* wurtzite InN, palladium substituting for indium: hybrid DFT (HSE06) (remark: this charge state isn't settled) d<sub>NN</sub>(Pd–N) at q = +3 1.79 Å, Pd off-site displacement, q = +3 0.59 Å, d<sub>NN</sub>(Pd–N) at q = 0 2.13 Å, Pd off-site displacement, q = 0 0.01 Å